DFT results

TiMo<sub>2</sub>S<sub>5</sub>Se, substitutional I on the S site (site 1 of 5) in a sheet, substituted fraction x = 1/15 by DFT (PBEsol) (remark: doubtful) => work function Φ 5.4 eV
Co2NiAl5 [I4mm], (100) surface, 4.0 Å film by DFT (PBEsol) => work function Φ 4.5 eV
Ti2TaNi2Al5 [P4/mbm], (101) surface, 3.6 Å film by DFT (r2SCAN) => work function Φ 4.1 eV
germanium phosphide, neutral P vacancy in a sheet, supercell of 48 atoms by DFT (r2SCAN) (remark: doubtful: a missing or small moment may come from starting with too little spin, or none) => work function Φ 5.2 eV
NpRu2Si2 [I4/mmm], (100) surface, 6.2 Å film by DFT-LDA => work function Φ 4.5 eV
Nb2Ir2In [P4/mbm], (100) surface, 3.8 Å film by hybrid DFT (HSE06) => work function Φ 4.3 eV
(101)-oriented Nb<sub>5</sub>Al<sub>3</sub> surface [I4/mcm], film thickness 4.5 Å by hybrid DFT (HSE06) => work function Φ 3.9 eV
Cu5Al2Si [I4/mmm], (100) surface, 9.4 Å film by DFT-LDA => work function Φ 4.8 eV